Calculated properties

We ran HSEsol on Dy1 Tl1 (space group Pm3̄m, #221) and found that its density of states within about 0.2 eV of the Fermi level is 3.545 states/eV per atom, its spin polarisation near the Fermi level is -84.65 % and its largest spin moment on one atom is 4.910 μB. When Bi6 Cu2 Ge1 Se14 Si1 (space group P3, #143) is calculated with r2SCAN, the volume is 26.6 Å³ per atom. When Ni1 Pt1 Si1 (space group P4/nmm, #129) is calculated with PBEsol, the density of states within about 0.2 eV of the Fermi level is 0.115 states/eV per atom, the shear modulus (Hill average) is 74.60 GPa, the Young's modulus (Hill average) is 202.4 GPa, the elastic constant C11 is 299.3 GPa, the elastic constant C12 is 202.2 GPa and the elastic constant C13 is 180.1 GPa. When ordered RhGa₀.₂₅Al₀.₇₅ (space group P4/mmm, #123) is calculated with HSE06, the density of states within about 0.4 eV of the Fermi level is 0.216 states/eV per atom.